Simulation summary

| compound | symmetry | method | shear modulus [GPa] | Young's modulus [GPa] | Poisson ratio | density [g/cm³] | hydrostatic bulk modulus [GPa] | universal anisotropy index |
|---|---|---|---|---|---|---|---|---|
| cubic Li3 P1 Se4 | P-43m, #215 | r²SCAN+rVV10 | 4.4 | 11.5 | 0.30 | 2.57 | 9.8 | 2.7 |
| monoclinic Ni2 Pt1 Ti3 | P2/m, #10 | r²SCAN | 57.5 | 156 | 0.35 | 8.97 | 177 | 0.64 |